DFT results

Formula & Case & Method & Remark & d_SAM (top uncoated-surface atom to top adsorbate atom, excl. H) [Å] \\
\hline
bare Rh(111) & ordered monolayer of the phosphonic acid C6H7O3P (R-PO(OH)2 → RPO3* + H2, R = phenyl), 4.6 molecules per nm², 2 per cell & rev-vdW-DF2 & this kind of calculation missed its lab check & 7.1 \\